crystal  system  theory  remark  thermochemical threshold energy at 0 K [eV]
gas-phase dissociative electron attachment e⁻ + Ru(chd)(CO)3 → Ru(chd)(CO)2⁻ + CO  chd: 1,3-cyclohexadiene  ωB97M-V//ωB97X-D3(BJ)  not checked against measurements  0.49
gas-phase dissociative ionization e⁻ + BMe2(iPr) → BMe2⁺ + iPr + 2 e⁻  -  r2SCAN-D4//ωB97X-D3(BJ)  not checked against measurements  9.78
OH⁺ + TiF + 2e⁻ fragmentation channel of gas-phase TiF(OH) under electron impact  -  PBE0-D3(BJ)//ωB97X-D3(BJ)  not checked against measurements  18.03
OH⁺ + HCO + 2e⁻ fragmentation channel of gas-phase HCOOH under electron impact  parent molecule: formic acid  CCSD(T)//ωB97X-D3(BJ)  -  17.53
gas-phase dissociative electron attachment e⁻ + C6H5Br → Ph + Br⁻  parent molecule: bromobenzene  r2SCAN-D4//ωB97X-D3(BJ)  not checked against measurements  0.05
the gas-phase dissociative ionization e⁻ + ZnCl(NEtMe) → Zn(NEtMe)⁺ + Cl + 2 e⁻  -  r2SCAN-D4//ωB97X-D3(BJ)  not checked against measurements  11.65
gas-phase dissociative ionization e⁻ + CH2=C=CH2 → CH2C≡CH + H⁺ + 2 e⁻  parent molecule: allene  r2SCAN-D4//ωB97X-D3(BJ)  -  17.28
gas-phase ion-pair formation e⁻ + PdMe2 → PdMe⁺ + CH3⁻ + e⁻  -  CCSD(T)//ωB97X-D3(BJ)  not checked against measurements  10.08
electron-induced ion-pair dissociation of gaseous Si2H3 into SiH⁺ and SiH2⁻  parent molecule: disilenyl radical  CCSD(T)//ωB97X-D3(BJ)  not checked against measurements  9.21
dissociative electron ionisation of an isolated NbCl5(AsH3) molecule into NbCl4(AsH3)⁺, atomic chlorine and 2 outgoing electrons  -  PBE0-D3(BJ)//ωB97X-D3(BJ)  not checked against measurements  10.33
O⁻ production by DEA to gas-phase IrO2I2 with IrOI2 as the neutral fragment  -  CCSD(T)//ωB97X-D3(BJ)  not checked against measurements; some of this molecule's thresholds have a large triples correction  2.07
gas-phase dissociative electron attachment e⁻ + AlMe2(NCO) → AlMe2 + NCO⁻  -  CCSD(T)//ωB97X-D3(BJ)  not checked against measurements  1.92
the gas-phase dissociative ionization e⁻ + Se(OH)2 → Se(OH) + OH⁺ + 2 e⁻  -  r2SCAN-D4//ωB97X-D3(BJ)  not checked against measurements  15.79
gas-phase DI process e⁻ + GeH2Br → GeH2⁺ (weakly associated fragments) + Br + 2e⁻  -  PBE0-D3(BJ)//ωB97X-D3(BJ)  not checked against measurements  11.41
reaction HfCl2I(g) + e⁻ → HfCl2⁻(g) + I(g)  -  ωB97M-V//ωB97X-D3(BJ)  not checked against measurements; includes a large, rough spin-orbit shift  2.17
gas-phase dissociative ionization e⁻ + EtNH2 → NHEt⁺ (rearranged) + H + 2 e⁻  parent molecule: ethylamine  B2GP-PLYP-D3(BJ)//ωB97X-D3(BJ)  this method's mean absolute error is over its lab check's limit  9.43
gas-phase dissociative ionization e⁻ + BCl3(py) → BCl3 + pyridine⁺ + 2 e⁻  py: pyridine  r2SCAN-D4//ωB97X-D3(BJ)  not checked against measurements  9.92
reaction CHCl(g) + e⁻ → CH⁻(g) + Cl(g)  -  CCSD(T)//ωB97X-D3(BJ)  not checked against measurements; a ground state's spin is unsure; spin-contaminated  2.75
gas-phase dissociative ionization e⁻ + SnMe3(NHtBu) → SnMe2(NHtBu)⁺ + CH3 + 2 e⁻  -  r2SCAN-D4//ωB97X-D3(BJ)  not checked against measurements  8.55
the gas-phase dissociative electron attachment e⁻ + TiOF2 → TiF2 + O⁻  -  B2GP-PLYP-D3(BJ)//ωB97X-D3(BJ)  not checked against measurements  5.56
gas-phase ion-pair formation e⁻ + GeHEt2 → GeEt2⁺ + H⁻ + e⁻  -  ωB97M-V//ωB97X-D3(BJ)  not checked against measurements  9.07
F⁻ production by DEA to gas-phase CoHF with CoH as the neutral fragment  -  B2GP-PLYP-D3(BJ)//ωB97X-D3(BJ)  not checked against measurements; spin-contaminated; an electronic state is unsure  2.15
gas-phase ion-pair formation e⁻ + InMe(NCO) → In(NCO)⁻ + CH3⁺ + e⁻  -  PBE0-D3(BJ)//ωB97X-D3(BJ)  not checked against measurements  10.00
gas-phase dissociative electron attachment e⁻ + MoO2MeCl → MoO2Cl + CH3⁻  -  ωB97M-V//ωB97X-D3(BJ)  not checked against measurements  2.87
dissociative electron ionisation of an isolated LuCl2 molecule into LuCl⁺, atomic chlorine and 2 outgoing electrons  -  B2GP-PLYP-D3(BJ)//ωB97X-D3(BJ)  not checked against measurements  11.40
dissociative electron ionisation of an isolated SeI3 molecule into SeI2⁺, atomic iodine and 2 outgoing electrons  -  PBE0-D3(BJ)//ωB97X-D3(BJ)  not checked against measurements  8.95
gas-phase dissociative electron attachment e⁻ + GeF4(NCMe) → GeF3(NCMe)⁻ (as loosely held pieces) + F  NCMe: acetonitrile  PBE0-D3(BJ)//ωB97X-D3(BJ)  not checked against measurements  1.09
gas-phase dissociative electron attachment e⁻ + PH(iPr) → P(iPr)⁻ + H  -  r2SCAN-D4//ωB97X-D3(BJ)  not checked against measurements  2.44
the gas-phase dissociative ionization e⁻ + PF4 → PF3⁺ + F + 2 e⁻  -  r2SCAN-D4//ωB97X-D3(BJ)  not checked against measurements  13.74
gas-phase ion-pair formation e⁻ + SiCl3(acac) → SiCl3⁺ + acac⁻ + e⁻  acac: acetylacetonato  r2SCAN-D4//ωB97X-D3(BJ)  not checked against measurements  9.20
the gas-phase dissociative ionization e⁻ + BCl2(NH2) → BCl(NH2) + Cl⁺ + 2 e⁻  -  CCSD(T)//ωB97X-D3(BJ)  not checked against measurements  18.05
gas-phase ion-pair formation e⁻ + BHEt2 → BEt2⁺ + H⁻ + e⁻  -  B2GP-PLYP-D3(BJ)//ωB97X-D3(BJ)  not checked against measurements  9.66